Q: What does DFT-PBEsol give for Cd$_3$Mg$_2$S$_5$ in Imm2, orthorhombic?
A: The enthalpy of formation is -0.95 eV/atom.

Task: estimate the mBEEF result for Ti$_2$Si in Immm, orthorhombic (remark: doubtful: it includes the strain energy of another functional's geometry).
Answer: enthalpy of formation -0.45 eV/atom

Q: What does hybrid DFT (HSE06) give for GdSiO in C2/m, monoclinic?
A: The enthalpy of formation is -2.19 eV/atom.

Experiment gives MgTe (wurtzite (B4), P63mc) a formation enthalpy of -208 kJ/mol (298 K).
Task: estimate the DFT-PBEsol result for NiAs-type MgTe.
Answer: enthalpy of formation -0.84 eV/atom